Simulation summary

## regular Si-O bond near the interface of SiO2 on relaxed Si0.25Ge0.75(001), 0.4 Å into the Si0.25Ge0.75 from interface 1, total charge 0, reaction: Si-O + H2 → Si-H + H-O
HISS results
remark: one path at one site in one model; the products have a lower arrangement; not checked against measurements
energy of the final state relative to the neutral site alone and H2 in the gas: 1.45 eV

## regular Si–O bond in the interfacial region of Si4O5N2 on Si(001), 1.4 Å into the amorphous Si4O5N2 from interface 1, total charge 0, reaction: among the atoms of Si-O + H2, a step that breaks H-H and forms Si-H and O-H
RPBE results
remark: one path at one site in one model; the products have a lower arrangement; not checked against measurements
energy of the final state relative to the neutral site alone and H2 in the gas: 1.98 eV

## an O vacancy near the interface of amorphous HfO2 on amorphous SiO2 (model 2), 0.3 Å into the amorphous HfO2 from interface 1, total charge 0, reaction: the O vacancy + H2 → 2 H on its cations
r²SCAN+rVV10 results
remark: one path at one site in one model; the H2 is bound to the site; may include a change elsewhere in the stack; not checked against measurements
energy of the final state relative to the neutral site alone and H2 in the gas: -0.54 eV